Computed values

| Crystal | Space group | System | Theory | Remark | Surface energy σ [J m-2] |
|---|---|---|---|---|---|
| CaAgAs (001) | P4/nmm | - | DFT (r2SCAN) | - | 0.5 |
| Ag2TaSbO6 (11-23) | R-3 | - | r2SCAN+rVV10 | may be polar | 1.5 |
| ilmenite-type TiSnO3 (0001) | R-3 | - | vdW-DF-cx | - | 0.1 |
| AgPb2Se6 (101) | I4/mcm | - | r2SCAN+rVV10 | - | 0.5 |
| KLaCu2Sb2 | P-3m1 | (0001) surface, another cut | DFT (r2SCAN) | - | 0.6 |
| BaPd | P63/mmc | (11-20) surface | DFT (PBE) | - | 0.6 |
| BaRu2Si2 (001) | I4/mmm | - | DFT (PBE) | - | 0.8 |
| KAu3Sn3 (001) | Pmmn | - | DFT (r2SCAN) | - | 0.4 |